First-principles data

[rev-vdW-DF2] Ni_4 on Si(111):CH3, one CH3 per outermost Si atom, putative global minimum, unreacted with the surface (remark: the same calculation in r2SCAN+rVV10 missed its lab check; may include a change of the surface itself; an atom lies within the surface; the flat form isn't level): E_f/atom, referenced to the bulk metal = 0.87 eV, energy to split into supported clusters of 2 and 2 atoms = 2.55 eV
[rev-vdW-DF2] a 5-atom Rh cluster on β-Si3N4(10-10) with 4.5 NH2 and 4.5 NH per nm², lowest form found, unreacted with the surface (remark: the same calculation in r2SCAN+rVV10 missed its lab check; may include a change of the surface itself; an atom lies within the surface): E_f/atom, referenced to the bulk metal = 2.25 eV, E_bind per atom, free-atom reference (positive = stable) = 3.86 eV, energy to split into supported clusters of 3 and 2 atoms = 3.62 eV
[PBEsol] Mo_5 cluster on the bare TiN(111) surface with Ti as the outermost layer, putative global minimum, unreacted with the surface (remark: the same calculation in r2SCAN+rVV10 missed its lab check; includes a change of the slab's own moment; the slab's magnetism may be an artefact): E_f/atom, referenced to the bulk metal = 1.01 eV, E_bind per atom, free-atom reference (positive = stable) = 6.11 eV, energy to split into supported clusters of 3 and 2 atoms = 1.12 eV